First-principles data

Calculations on the PtPb<sub>2</sub>(110) surface in No. 140 with r²SCAN yield a surface energy per unit area of 0.39 J m-2.